DFT results

I41/a SrAu2O4 (100)/Pmc21 ScAlN2 (100) [wurtzite (11-20)] interface by r²SCAN+rVV10 with HSE06 band edges → valence offset (film less substrate) -1.10 eV, conduction offset (film less substrate) -2.18 eV
Ge0.71875Si0.28125/Ge0.34375Si0.65625, (001) orientation, at the in-plane lattice constant of Si0.75Ge0.25 by HSE06 + SOC → electron barrier from the first layer into the second -0.143 eV, hole barrier from the first layer into the second 0.388 eV, calculated first layer's gap 0.750 eV, calculated second layer's gap 0.996 eV